DFT results

formula	system	functional	remark	result
layered hexagonal (held flat) AlN with Sc on 16.7% of the cation sites	clamped to the wurtzite phase's (0001) plane at -1% biaxial strain, one quasi-random Al40Sc8N48 cell	r²SCAN+rVV10	-	mean Al charge state from Bader partitioning, positive for electron loss 2.52 e; mean Sc charge state from Bader partitioning, positive for electron loss 1.84 e; mean N charge state from Bader partitioning, positive for electron loss -2.41 e
Y-doped polar orthorhombic Hf0.5Zr0.5O2 (Pca2₁) with Y on 12.5% of cation sites and charge-compensating vacancies on 3.12% of O sites	(111) film at +2% biaxial strain, one quasi-random Hf14Zr14Y4O62 cell	r²SCAN+rVV10	the polar phase is strongly distorted	Born effective charge Z* of Y (average) 3.95 e; Born effective charge Z* of Hf (average) 5.17 e; Born effective charge Z* of Zr (average) 5.26 e; Born effective charge Z* of O (average) -2.61 e